β-Si3N4(0001) with 6.0 NH2 and 6.0 NH per nm², Hf atom (in BCl2H5HfN3; bonded to 3 N, and to 4 N of the surface) of the adsorbed product of the step Hf-N-H* + BCl3 → Hf-N-BCl2* + HCl (earlier: HfCl4 binds at N-H and loses Cl as HCl, then NH3 replaces the grafted group's Cl with NH2, releasing HCl (three times)), coverage 0.67 per nm² by r2SCAN ΔSCF on r2SCAN+rVV10 geometries (remark: not checked against measurements; the product may have lower forms; less sure for a transition metal in a compound) => XPS chemical shift of Hf 4f7/2 vs. Hf bonded to 4 Cl in HfCl4(g) -4.83 eV, initial-state contribution to the Hf 4f7/2 core-level shift relative to Hf bonded to 4 Cl in gas-phase HfCl4 -3.60 eV, final-state component ΔE_final of the Hf 4f7/2 shift from Hf bonded to 4 Cl in HfCl4 gas -1.23 eV
cubic Al3Sc (No. 221), unsupported (111) film with a thickness of 1.42 nm, made, 6 atomic layers by r²SCAN (remark: this method missed its lab check on elements' work functions) => workfunction ϕ 4.38 eV
underdense amorphous InGaZnO4 of density 5.24 g/cm³, O atom (bonded to 1 In, 1 Ga and 1 Zn; 3.92 Å from the defect) at an O vacancy holding one H (charge +1; as H on metal; the missing O was bonded to 1 Ga and 2 Zn; nearest metals Ga at 1.6 Å, Zn at 2.0 Å, Zn at 2.1 Å, Zn at 3.4 Å and Ga at 3.6 Å) by LAK on r2SCAN geometries (remark: such values missed their lab check; a learned potential made the glass) => ¹⁷O C_Q 2.61 MHz
Si(100)-(2×1) with Cl-Si-Si-Cl surface dimers (one Cl per dimer atom), aniline adsorbed, 1.18 nm² cell, gas at 10 Pa by transition-state theory on rev-vdW-DF2//r2SCAN+rVV10 (remark: not checked against measurements) => log₁₀ of the equilibrium fractional surface coverage of the undissociated molecule at 250 °C, reactions excluded -9.5
NH3/h-BN (single molecule, free-standing monolayer, vacancy of one N and its three neighbours, 6 rim atoms replaced by O), in its physisorption well by r2SCAN+rVV10 => distance dCM along the surface normal from the sheet's mid-plane to the centre of mass 2.13 Å, in-plane distance from the molecule's centre of mass to the defect centre 0.60 Å, angle between the line from the molecule's N to the mean of its H and the normal that points away from the sheet 117 degrees, Bader charge q of the molecule 0.00 e, shortest H(molecule)–O(sheet) distance 2.37 Å, shortest N(molecule)–B(sheet) distance 3.20 Å
non-crystalline In-Zn oxide of metal composition In:Zn = 2:1, In atom (bonded to 6 O at 2.11 to 2.34 Å), defect-free, quenched sample 1 by r²SCAN (remark: such values missed their lab check, which had only other elements; a learned potential made the glass) => ¹¹⁵In quadrupolar coupling constant C_Q 192 MHz, EFG tensor asymmetry 0.27
bare (0001)-oriented ruthenium surface, surface Ru atom (bonded to 9 Ru, and to Si of the adsorbate; level with the adsorbate-free surface's top heavy atom; one of 2 alike) beside intact adsorbed SiH2, coverage 0.99 per nm² by r2SCAN+rVV10 (remark: partly dissociated, with a bond stretched by over 18%; at best metastable, as a reacted form is lower) => shortest Ru–Ru bond length 2.62 Å, largest bonded Ru–Ru distance 2.76 Å, length of the Ru-Si bond to the adsorbed species 2.36 Å
gaseous SeCl(OEt), name: chloro(ethoxo)selenium by binary-encounter-Bethe (BEB) theory on Hartree-Fock orbitals with an ωB97M-V threshold (remark: not checked against measurements) => σ_ion (total, electron impact, 10 eV) 0.232 Å², σ_ion (total, electron impact, 12 eV) 0.657 Å², σ_ion (total, electron impact, 15 eV) 1.83 Å², σ_ion (total, electron impact, 20 eV) 4.73 Å², σ_ion (total, electron impact, 30 eV) 8.99 Å², σ_ion (total, electron impact, 50 eV) 12.6 Å²
amorphous ZrF4, reaction ZrCl2* + F* + SiCl4(g) → ZrCl3* + SiFCl3(g) at a top Zr atom (originally bonded to 6 F), 1.39 nm² cell by r2SCAN+rVV10 (remark: not checked against measurements; a state may be metastable; one site of one small amorphous model) => reaction energy of ligand uptake 0.19 eV
gaseous HfCl3(NEtMe), name: trichloro(ethylmethylamido)hafnium by binary-encounter-Bethe (BEB) theory on Hartree-Fock orbitals with an ωB97M-V threshold (remark: not checked against measurements; Hartree-Fock's electronic state may differ from DFT's) => σ_ion (total, electron impact, 10 eV) 0.139 Å², σ_ion (total, electron impact, 12 eV) 0.439 Å², σ_ion (total, electron impact, 15 eV) 2.25 Å², σ_ion (total, electron impact, 20 eV) 7.44 Å², σ_ion (total, electron impact, 30 eV) 14.7 Å², σ_ion (total, electron impact, 50 eV) 20.8 Å²
adsorbed C2 on Rh(211) by RPBE//rev-vdW-DF2 (remark: the same calculation in rev-vdW-DF2 missed its lab check) => formation energy referenced to gas-phase CH4 and H2 3.19 eV
cubic TaC (No. 225), in tension along [100], other stresses relaxed by r²SCAN => Ta-C bond length (most elongated bond of this type) under a tensile strain of 0% 2.231 Å, Ta-C bond length (most elongated bond of this type) under a tensile strain of 1% 2.253 Å, Ta-C bond length (most elongated bond of this type) under a tensile strain of 2.5% 2.287 Å, Ta-C bond length (most elongated bond of this type) under a tensile strain of 5% 2.342 Å
cubic Cu (No. 225), substitutional-interstitial Mg-O pair (Mg on the Cu site), 108-site supercell by RPBE on rescaled r2SCAN geometries (remark: not checked against measurements; only an order of magnitude, with no vibrational entropy) => base-10 logarithm of the mass-action constant for pair formation at 100 °C (dilute solution, concentrations per host atom) 10.7, base-10 logarithm of the mass-action constant for pair formation at 400 °C (dilute solution, concentrations per host atom) 6.3
Ag, migration of the Cu_Ag–V_Ag pair, path: the lowest for long-range travel by GGA-PBEsol => migration energy 0.71 eV
monoclinic ordered Sc0.125Al0.875N (No. 8), Re dopant on a Sc site, an ordered alloy by DD-RSH-CAM (remark: spin-orbit coupling matters here, and is left out; less sure for a partly filled d or f shell) => trap level Et − Ev (+2/+3) 1.23 eV, trap depth Ec − Et (+2/+3) 4.79 eV, trap level Et − Ev (+1/+2) 3.13 eV, trap depth Ec − Et (+1/+2) 2.88 eV, trap level Et − Ev (0/+1) 3.99 eV, trap depth Ec − Et (0/+1) 2.02 eV
Ge (Fd-3m), Zr on Ge's site at the intrinsic stacking fault on (111), charge 0 by HSE06 on r2SCAN geometries (VASP) (remark: not checked against measurements; a lower structure may be missing) => ΔE_seg (site adjacent to the fault plane, nearest position, negative = segregation favored) -0.435 eV, ΔE_seg (most favorable site near the fault, negative = segregation favored) -0.455 eV
amorphous SiO2 with 4.1 OH per nm², band of the O-H stretch of hydrogen-bonded OH bonded to Si (the 2nd highest in wavenumber of 3 such; one mode per cell) at the reacting site before the step O-H* + HfCl4 → O-HfCl3* + HCl, 1.5 nm² cell by r2SCAN+rVV10 (remark: one small patch, and a learned potential made the glass) => d_avg of the bonds involved in the stretching mode 0.972 Å, longitudinal Cartesian force constant between the bonded atoms 44.3 eV/Å², d(H···O) 1.89 Å
isolated slab with 5 metal-atom layers built from bulk ferroelectric Pca21 HfO2 in the (111) orientation, polar axis c, with 4 H2O taken up on each face per 45 Å² cell by r2SCAN+rVV10 (remark: this method missed its lab check; includes the effect of the field from its faces' net charge) => energy of adsorption on the initially bare film, per H2O (negative when energetically favoured) -1.338 eV
clean (110) surface of RuAl, surface Al atom (bonded to 6 Ru and 4 Al, and to Si of the adsorbate; 0.1 Å above the adsorbate-free surface's top heavy atom) beside intact adsorbed SiI4, coverage 1.00 per nm² by r2SCAN on r2SCAN+rVV10 geometries (remark: at best metastable, as a reacted form is lower) => ground-state QTAIM charge of Al 1.77 e, Q_Bader of Al (final state, incl. core-hole charge) 0.30 e
Pca2₁ Hf0.5Zr0.5O2 with 18.8% Bi on cation sites, compensated by vacancies on 4.69% of O sites, stress-free, one quasi-random Hf13Zr13Bi6O61 cell by DFT-LDA (remark: not checked against measurements; the polar phase is strongly distorted) => average ion-clamped dielectric constant ε∞ 5.66
tetragonal LaRuSi (No. 129), r2SCAN structure by LAK + Boltzmann transport with a constant mean free path (remark: the same calculation in r2SCAN missed its lab check) => 295 K Hall concentration (unsigned, from the mean Hall coefficient) 5.58 ×10²² cm⁻³, μH/λ at 295 K (mean free path λ in nm) 0.721 cm² V⁻¹ s⁻¹
reaction Mo(CH2CHCH2)Cp(CO)2* → Mo(cyclo[CCHCHCHCH])(CH2CHCH2)(CO)2* + H* on Mo(110) precovered with 11.4 H per nm², 1.75 nm² cell by optB88-vdW//rev-vdW-DF2 (remark: the same calculation in rev-vdW-DF2 missed its lab check on clean surfaces' barriers; an adsorbed state may be short-lived) => activation barrier relative to the adsorbed reactant 1.84 eV
a-In-Sn-Zn-O (In:Sn:Zn = 3:1:2) containing an H_i defect, 145-atom sample no. 4 by r2SCAN + transition-state theory (remark: a learned potential made the glass; not checked against measurements) => proton-to-deuteron diffusion coefficient ratio at 100 °C 1.3, proton-to-deuteron diffusion coefficient ratio at 200 °C 1.3, proton-to-deuteron diffusion coefficient ratio at 300 °C 1.3, proton-to-deuteron diffusion coefficient ratio at 400 °C 1.3
reaction CO* → C* + O* on Al-terminated γ-TiAl(110) by r2SCAN+rVV10//rev-vdW-DF2 (remark: the same calculation in rev-vdW-DF2 missed its lab check; the slab's lower magnetic state isn't used) => activation barrier relative to the adsorbed reactant 0.38 eV, apparent activation energy relative to the gas-phase reactant -1.32 eV